r²SCAN+rVV10 run on tetragonal titanium(II) telluride (P4/nmm) finished: formation energy per atom = -0.79 eV atom⁻¹
r2SCAN meta-GGA run on rhombohedral CsLi₆BiO₆ (R3̄m) finished: formation energy per atom = -1.81 eV atom⁻¹
r²SCAN+rVV10 run on orthorhombic Sr₃AlBi₃ (Cmce) finished: formation energy per atom = -0.91 eV atom⁻¹
r2SCAN meta-GGA run on hexagonal Hf₅GaSb₃ (P6₃/mcm) finished: formation energy per atom = -0.62 eV atom⁻¹